Simulation summary

r²SCAN + SOC + a Boltzmann size-effect model predicts that hexagonal Au₂InGa₂ [P6₃/mmc] (grain-boundary-free, perfectly rough surfaces (p = 0), orientationally averaged) (remark: not checked against measurements; its bulk resistivity comes from a calculation that missed its lab check) has a ρ(295 K) of a square wire, w = h = 5 nm of 45.8 μΩ-cm, a ρ(295 K) of a square wire, w = h = 10 nm of 30.3 μΩ-cm, a ρ(295 K) of a square wire, w = h = 20 nm of 22.4 μΩ-cm and a ρ(295 K) of a square wire, w = h = 50 nm of 17.8 μΩ-cm.
ωB97X-D3(BJ) gives the gas-phase silylation reaction Al(CH₃)₂Cl + Si₂H₆ → Al(SiH₃)(CH₃)Cl + SiH₃CH₃ an entropy of reaction at 298 K and 1 bar of 6.1 J/(mol K) and a ΔZPE of reaction of 3.2 kJ/mol.
ωB97X-D3(BJ) predicts that the gas-phase reaction HCl + Si(OH)3(Si(OH)3) → SiH(OH)3 + SiCl(OH)3 (second reactant: a molecular model of an oxygen vacancy, which is an Si-Si bond; surface modeled: silica) has a r(H–Si) for the bond formed in the first product of 1.48 Å, a BO_Mayer(H–Si) of the new bond in product 1 of 0.96, a r_Si–Cl (new bond in product 2) of 2.06 Å, a second-product Mayer bond order for the newly created Si–Cl bond of 1.13 and a net charge on Si in the second product from Hirshfeld population analysis of 0.52 e.
r²SCAN+rVV10 gives calcium-doped ZnO, rocksalt phase, doping level 33.3% of cation sites (σ = 0, single SQS configuration, Zn₃₂Ca₁₆O₄₈) (remark: the same calculation in HSE06 missed its lab check) a calculated VBM–CBM gap (counting any defect levels) of 2.42 eV.
ωB97M-V without VV10//ωB97X-D3(BJ) gives gaseous YBr (name: yttrium monobromide) an electric dipole moment of 2.86 D.
LAK + defect scattering theory gives a S substitutional in cubic Nb [Im-3m] a specific residual resistivity (dilute limit) of 7.48 μΩ cm per at.%.
r²SCAN-D4//ωB97X-D3(BJ) gives the Rh(SiH₃) + CO dissociation channel of the isolated Rh(SiH₃)(CO) molecule (remark: not checked against measurements) a bond dissociation energy D_0 of 2.53 eV.
PBEsol on r²SCAN geometries predicts that an interstitial metal atom, Ca, in a-SiN:H with hydrogen concentration of 20 at.% (defect charge 0, energetically preferred site of each cell, arithmetic mean over cells) (remark: not checked against measurements; the glass is a bond-switching model; the guest binds to a flaw of the glass in some cells) has a heat of solution relative to bulk Ca of -2.14 eV and a dissolution energy with respect to a free Ca atom of -4.25 eV.